First-principles data

r2SCAN+rVV10 run on free-standing ZrO2 slab (parent phase: tetragonal P42/nmc, orientation: (100), cation layers: 8), orientation given for a 3.6 × 3.6 × 5.2 Å bulk cell, 1 × 2 nitrogen atoms replacing 1 × 3 oxygen atoms per 37 Å² cell on each face (remark: not checked against measurements; it may have no barrier to the lower form; only metastable) finished: cation-plane spacing d(1–2), numbered from the outermost plane, mean of top and bottom = 1.660 angstrom, cation-plane spacing d(2–3), numbered from the outermost plane, mean of top and bottom = 1.696 angstrom, cation-plane spacing d(3–4), numbered from the outermost plane, mean of top and bottom = 1.918 angstrom, cation-plane spacing d(4–5), numbered from the outermost plane, mean of top and bottom = 1.708 angstrom
r2SCAN+rVV10 run on freestanding (101)-oriented HfO2 thin film 8 cation layers thick, cut from the ferroelectric orthorhombic Pca2_1 phase, polar axis c, in-plane lattice relaxed, with areas as cut, with 1 × (OH⁻ added on the positive face and H⁺ added on the negative face) per 36 Å² cell (remark: not checked against measurements) finished: cation sublattice layer spacing L1–L2 (L1 at the positive face of the polarization P) = 1.646 angstrom, cation sublattice layer spacing L2–L3 (L1 at the positive face of the polarization P) = 1.837 angstrom, cation sublattice layer spacing L3–L4 (L1 at the positive face of the polarization P) = 1.820 angstrom, cation sublattice layer spacing L4–L5 (L1 at the positive face of the polarization P) = 1.843 angstrom, cation sublattice layer spacing L5–L6 (L1 at the positive face of the polarization P) = 1.793 angstrom, cation sublattice layer spacing L6–L7 (L1 at the positive face of the polarization P) = 1.932 angstrom
r2SCAN+rVV10 run on a free-standing (011) film of 8 cation layers cut from monoclinic (P21/c) Hf0.5Zr0.5O2, Hf and Zr in alternate planes, at -1.5% biaxial strain, bare (remark: not checked against measurements) finished: out-of-plane distance between metal-ion layers 1 and 2, numbered from the termination with the higher vacuum level = 1.422 angstrom, out-of-plane distance between metal-ion layers 2 and 3, numbered from the termination with the higher vacuum level = 2.180 angstrom, out-of-plane distance between metal-ion layers 3 and 4, numbered from the termination with the higher vacuum level = 1.581 angstrom, out-of-plane distance between metal-ion layers 4 and 5, numbered from the termination with the higher vacuum level = 2.147 angstrom, out-of-plane distance between metal-ion layers 5 and 6, numbered from the termination with the higher vacuum level = 1.573 angstrom, out-of-plane distance between metal-ion layers 6 and 7, numbered from the termination with the higher vacuum level = 2.177 angstrom